First-principles data

Within EV93, PSe3Sn4 [I4/mmm] is found to have a calculated band gap of 0.00 eV.
NbS6Se2W3 [Amm2] was studied in r2SCAN+D3(BJ), where its calculated band gap equals 0.00 eV.